Computed values

Zn in place of one Ir atom in the top plane of the Ir(100) surface / rev-vdW-DF2 (remark: the real surface reconstructs, unlike this one) / height of Zn above the clean surface's top atoms: 0.21 Å / displacement of Zn from the lattice site: 0.21 Å / distance from Zn to the nearest Ir: 2.77 Å / Bader charge of Zn: 0.45 e / largest displacement of a host atom: 0.04 Å
Zn in place of one Mo atom 0.7 Å below the Mo(111) surface / rev-vdW-DF2 / height of Zn above the clean surface's top atoms: -0.62 Å / displacement of Zn from the lattice site: 0.10 Å / distance from Zn to the nearest Mo: 2.69 Å / Bader charge of Zn: -0.30 e / largest displacement of a host atom: 0.07 Å